Crystal & System & Functional & Remark & Result \\
\hline
the reaction Zr(cyclo[CCHCHCHCH])CpCl2* → ZrCpCl2* + cyclo[CCHCHCHCH]* on Al-terminated D023-ZrAl3(110) & - & harmonic transition-state theory on r2SCAN+rVV10//rev-vdW-DF2 & the same calculation in rev-vdW-DF2 missed its lab check on barriers & log10 of the forward rate constant in s⁻¹ at 200 °C 8.4; log10 of the forward rate constant in s⁻¹ at 300 °C 9.2; log10 of the forward rate constant in s⁻¹ at 400 °C 9.7; log10(k$_{rev}$/s⁻¹) at 300 °C, per site at unit coverages 8.3 \\
reaction Ru(dmbd)(CO)3* + O* → Ru(dmbd)(CO)2* + CO2* on Ru(10-15) & dmbd: 2,3-dimethylbutadiene & harmonic transition-state theory on RPBE//rev-vdW-DF2 & the barrier may be far too high, as the path may not begin at the reactant's lowest pose; only an estimate, as no saddle converged & log10 of the forward rate constant in s⁻¹ at 200 °C, per site at unit coverages -0.5; log10 of the forward rate constant in s⁻¹ at 300 °C, per site at unit coverages 1.9; log10 of the forward rate constant in s⁻¹ at 400 °C, per site at unit coverages 3.7 \\
reaction Sc(N(CH3)2)3* + H* → Sc(N(CH3)2)2* + HN(CH3)2* on Sc/Si-terminated ScSi(010) (axes c < a < b) & - & harmonic transition-state theory on rev-vdW-DF2 & this method missed its lab check on barriers; the saddle is only one stage's, and another may be higher; DFT didn't follow the whole path & log10 of the forward rate constant in s⁻¹ at 200 °C, per site at unit coverages -7.6; log10 of the forward rate constant in s⁻¹ at 300 °C, per site at unit coverages -4.0; log10 of the forward rate constant in s⁻¹ at 400 °C, per site at unit coverages -1.6; log10(k$_{rev}$/s⁻¹) at 300 °C, per site at unit coverages 7.0 \\
bond-breaking step CH$_3$OH* → CH$_2$OH* + hydrogen adatom on rhodium (211) with a preadsorbed CH$_2$CHCH$_2$ density of 2.8 nm⁻² & surface cell area 1.07 nm² & harmonic transition-state theory on r2SCAN+rVV10//rev-vdW-DF2 & the same calculation in rev-vdW-DF2 missed its lab check on clean surfaces' barriers; the slab's lower magnetic state isn't used & log10 of the forward rate constant in s⁻¹ at 200 °C 6.5; log10 of the forward rate constant in s⁻¹ at 300 °C 7.6; log10 of the forward rate constant in s⁻¹ at 400 °C 8.3; log10(k$_{rev}$/s⁻¹) at 300 °C, per site at unit coverages 6.2 \\
cleavage of CH$_3$CH$_2$CH$_3$* into CH$_3$CHCH$_3$* and H* on the Al/Cu-terminated (101) surface of θ-phase CuAl$_2$ & - & harmonic transition-state theory on rev-vdW-DF2 & this method missed its lab check on barriers & log10 of the forward rate constant in s⁻¹ at 200 °C -2.1; log10 of the forward rate constant in s⁻¹ at 300 °C 0.3; log10 of the forward rate constant in s⁻¹ at 400 °C 2.1; log10(k$_{rev}$/s⁻¹) at 300 °C, per site at unit coverages 2.2; log10 of the reactive sticking probability at 300 °C -12.4 \\
reaction AlH2(Me-amd)* → AlH(Me-amd)* + H* on Al-terminated Ni2Al3(10-11) & Me-amd: N,N'-dimethylacetamidinate & harmonic transition-state theory on RPBE//rev-vdW-DF2 & - & log10 of the forward rate constant in s⁻¹ at 200 °C 9.0; log10 of the forward rate constant in s⁻¹ at 300 °C 9.8; log10 of the forward rate constant in s⁻¹ at 400 °C 10.4; log10(k$_{rev}$/s⁻¹) at 300 °C, per site at unit coverages 7.0; log10 of the reactive sticking probability at 300 °C -0.9 \\
the reaction MoOCl* → MoO* + Cl* on Mo/Si-terminated tetragonal MoSi2(110) & - & harmonic transition-state theory on RPBE//rev-vdW-DF2 & - & log10 of the forward rate constant in s⁻¹ at 200 °C -5.8; log10 of the forward rate constant in s⁻¹ at 300 °C -2.6; log10 of the forward rate constant in s⁻¹ at 400 °C -0.3; log10(k$_{rev}$/s⁻¹) at 300 °C, per site at unit coverages 7.7 \\
reaction Ir(EtCp)(cod)* + O* → Ir(cyclo[CCH2CH2CHCHCH2CH2CH])(EtCp)* + OH* on Ir(111) precovered with 5.0 O per nm² & 1.61 nm² cell, cod: 1,5-cyclooctadiene & harmonic transition-state theory on RPBE//rev-vdW-DF2 & a lower path, on which other bonds change too, may exist; only an estimate, as no saddle converged; may be too fast, as any rise to the separated fragments isn't counted & log10 of the forward rate constant in s⁻¹ at 200 °C, per site at unit coverages -4.1; log10 of the forward rate constant in s⁻¹ at 300 °C, per site at unit coverages -1.2; log10 of the forward rate constant in s⁻¹ at 400 °C, per site at unit coverages 0.9 \\
the reaction SiCl4* → SiCl3* + Cl* on Si-terminated CoSi2(111) precovered with 16.1 Si per nm² & 1.12 nm² cell & harmonic transition-state theory on RPBE//rev-vdW-DF2 & may be too fast, as any rise to the separated fragments isn't counted; the reactant is unbound in this method, so this means little & log10 of the forward rate constant in s⁻¹ at 200 °C -0.5; log10 of the forward rate constant in s⁻¹ at 300 °C 1.8; log10 of the forward rate constant in s⁻¹ at 400 °C 3.3 \\
loss of one H atom from adsorbed RuO$_3$(OH) to the Al/Ru-terminated RuAl(110) surface, leaving RuO$_4$* and H* & - & harmonic transition-state theory on rev-vdW-DF2 & this method missed its lab check on barriers & log10 of the forward rate constant in s⁻¹ at 200 °C 5.1; log10 of the forward rate constant in s⁻¹ at 300 °C 6.5; log10 of the forward rate constant in s⁻¹ at 400 °C 7.4; log10(k$_{rev}$/s⁻¹) at 300 °C, per site at unit coverages 0.4 \\
Mo(PF$_3$)$_6$* → Mo(PF$_3$)$_5$* + PF$_3$* on Mo(110) precovered with 3.4 I atoms/nm² & surface cell area 1.75 nm² & harmonic transition-state theory on RPBE//rev-vdW-DF2 & a ligand is bound by another atom than usual; the barrier may be too high, as the path starts above the reactants' lowest state; only an estimate, as no saddle converged; the reactant is unbound in this method, so this means little & log10 of the forward rate constant in s⁻¹ at 200 °C 0.0; log10 of the forward rate constant in s⁻¹ at 300 °C 2.5; log10 of the forward rate constant in s⁻¹ at 400 °C 4.3 \\
elementary step SiH$_3$CH$_3$* → CH$_3$* + SiH$_3$* on the Si-terminated C54-TiSi$_2$(111) slab bearing 1.7 C$_6$H$_6$ species per nm² & surface cell area 1.82 nm² & harmonic transition-state theory on optB88-vdW//rev-vdW-DF2 & the same calculation in rev-vdW-DF2 missed its lab check on clean surfaces' barriers; an adsorbed state may be short-lived & log10 of the forward rate constant in s⁻¹ at 200 °C 3.2; log10 of the forward rate constant in s⁻¹ at 300 °C 4.8; log10 of the forward rate constant in s⁻¹ at 400 °C 5.9 \\
reaction Hf(CH3O)(MeCp)2(CH3)* → Hf(MeCp)2(CH3)* + CH3O* on Si-terminated HfSi(210) (axes b < c < a) & - & harmonic transition-state theory on rev-vdW-DF2 & this method missed its lab check on barriers; DFT didn't follow the whole path & log10 of the forward rate constant in s⁻¹ at 200 °C 8.8; log10 of the forward rate constant in s⁻¹ at 300 °C 9.4; log10 of the forward rate constant in s⁻¹ at 400 °C 9.9; log10(k$_{rev}$/s⁻¹) at 300 °C, per site at unit coverages 5.2; log10 of the reactive sticking probability at 300 °C 0.0 \\
H loss from SiH$_3$CH$_3$* to give SiH$_2$CH$_3$* and H* on the Si-terminated (110) facet of Mo$_3$Si already carrying 17.7 F adatoms per nm² & surface cell area 1.35 nm² & harmonic transition-state theory on rev-vdW-DF2 & this method missed its lab check on clean surfaces' barriers; the surface itself rearranges; the layer rearranges into a higher form than its reference, and a lower one may exist & log10 of the forward rate constant in s⁻¹ at 200 °C -17.8; log10 of the forward rate constant in s⁻¹ at 300 °C -12.8; log10 of the forward rate constant in s⁻¹ at 400 °C -9.2; base-10 logarithm of the reaction probability per incident gas molecule at 300 °C, if not blocked by the layer -25.6 \\
loss of one H atom from adsorbed HN(CH$_3$)$_2$ to the Si/Ti-terminated Ti$_5$Si$_3$(0001) surface, leaving N(CH$_3$)$_2$* and H* & - & harmonic transition-state theory on RPBE//rev-vdW-DF2 & the program warned about an electronic state & log10 of the forward rate constant in s⁻¹ at 200 °C 6.4; log10 of the forward rate constant in s⁻¹ at 300 °C 7.6; log10 of the forward rate constant in s⁻¹ at 400 °C 8.5; log10(k$_{rev}$/s⁻¹) at 300 °C, per site at unit coverages -2.2; log10 of the reactive sticking probability at 300 °C -4.2 \\
reaction Hf(N(CH3)2)(NH3)(Cp)* → Hf(HN(CH3)2)(NH2)(Cp)* on Hf/N-terminated HfN(100) & - & harmonic transition-state theory on RPBE//rev-vdW-DF2 & only an estimate, as no saddle converged & log10 of the forward rate constant in s⁻¹ at 200 °C 3.5; log10 of the forward rate constant in s⁻¹ at 300 °C 5.3; log10 of the forward rate constant in s⁻¹ at 400 °C 6.5; log10 of the reverse rate constant in s⁻¹ at 300 °C 2.2 \\